{"formula": "Ti₅C₂N₃", "sg": "I4/mmm, no. 139", "xc": "GFN1-xTB (tight binding)", "volume [Å3/atom]": 9.5}
{"formula": "ordered CdS₀.₂₅Se₀.₅Te₀.₂₅", "sg": "P3m1, no. 156", "xc": "Stillinger-Weber (force field)", "volume [Å3/atom]": 28.4}
{"formula": "Sr2HfZrO6", "sg": "P4/mmm", "xc": "PBEsol", "volume [Å3/atom]": 13.9}
{"formula": "ordered Mg₀.₁₂₅Cd₀.₃₇₅Zn₀.₅O", "sg": "Cm, no. 8", "xc": "MACE-MPA-0 (machine-learned potential)", "volume [Å3/atom]": 13.9}